First-principles data

anti-Ruddlesden-Popper Ca4Sb2O [I4/mmm]
functional: r2SCAN+rVV10
shear modulus: 38 GPa
Young's modulus: 93 GPa

cherepanovite (RhAs)
functional: LDA
shear modulus: 72 GPa
Young's modulus: 192 GPa

Al2Nb6O11 [P-3m1]
functional: r²SCAN
shear modulus: 101 GPa
Young's modulus: 263 GPa

Cu2Mg7O9 [I4/mmm]
functional: r2SCAN+U
shear modulus: 109 GPa
Young's modulus: 267 GPa

B20 RuGe [P213]
functional: r²SCAN
shear modulus: 90 GPa
Young's modulus: 232 GPa

Na26GaNb7O32 [P1]
functional: r²SCAN
shear modulus: 40 GPa
Young's modulus: 101 GPa

AuInO2 [R-3m]
functional: r²SCAN
shear modulus: 36 GPa
Young's modulus: 99 GPa

GaAl4N5 [R3m]
functional: r2SCAN+rVV10
shear modulus: 128 GPa
Young's modulus: 318 GPa

KPtGa6 [P4/mmm]
functional: r²SCAN
shear modulus: 27 GPa
Young's modulus: 71 GPa

Rh5Ge3 [R-3m]
functional: r²SCAN
shear modulus: 65 GPa
Young's modulus: 176 GPa

Ba2AlNbO6 [P6_3mc]
functional: r²SCAN
shear modulus: 92 GPa
Young's modulus: 231 GPa

Al17P18H3 [R3m]
functional: r²SCAN
shear modulus: 45 GPa
Young's modulus: 114 GPa